First-principles data

- V3CoRh2 [Cmmm, no. 65]: r²SCAN second-order elastic constant C44 112 GPa, second-order elastic constant C55 125 GPa, second-order elastic constant C66 127 GPa
- C18H20Cd2N10O12 [P-1, no. 2]: r2SCAN+rVV10 calculated V(∂Eg^dir/∂V) 0.64 eV, bulk modulus B 23.5 GPa
- Th3Si2 [P4/mbm, no. 127]: r²SCAN ρλ product along the least favorable axis 27.2 ×10⁻¹⁶ Ω m²
- Ca2ZnBi2 [P21/c, no. 14]: r2SCAN+rVV10 Zn 3d orbital occupancy per atom 10, DOS-weighted average of E − E_VBM over occupied Zn 3d states -7.94 eV, Bi 6s orbital occupancy per atom 1.8, DOS-weighted average of E − E_VBM over occupied Bi 6s states -11.07 eV, Bi 6p orbital occupancy per atom 4.7, DOS-weighted average of E − E_VBM over occupied Bi 6p states -2.30 eV
- Pt5ZnAl2 [Cmmm, no. 65]: r²SCAN ρλ product along the least favorable axis 37.5 ×10⁻¹⁶ Ω m²
- AgZn3(CO3)4 [C2, no. 5]: r²SCAN highest spin moment in any atom-centred sphere 0.39 Bohr magnetons
- C7H13Cl2N3O2 [P21, no. 4]: r2SCAN+rVV10 E_above_hull 182 meV per atom, cohesive energy (E_coh) 4.37 eV/atom, mass per unit volume 1.54 g/cm³
- Ba2AuGa3Al4 [P-4m2, no. 115]: r²SCAN g(EF) 0.39 per eV per atom
- Ir2Sn3 [P63/mmc, no. 194]: r²SCAN Ir-5d N(EF) per eV per Ir atom 0.34, Sn-5s N(EF) per eV per Sn atom 0.039, Sn-5p N(EF) per eV per Sn atom 0.23
- Cu2InTeS2 [Cc, no. 9]: r²SCAN ρλ product along the least favorable axis 40.3 ×10⁻¹⁶ Ω m²
- K3SmAc2S6 [C2/m, no. 12]: r2SCAN+rVV10 mean Bader charge on potassium atoms 0.81 e, mean Bader charge on samarium atoms 1.97 e, mean Bader charge on actinium atoms 2.05 e, mean Bader charge on sulfur atoms -1.42 e
- YGaSi [Imma]: r²SCAN L* (CIELAB colour) 78, color coordinate a* -1, CIE b* 1, C* value in CIELAB color space 2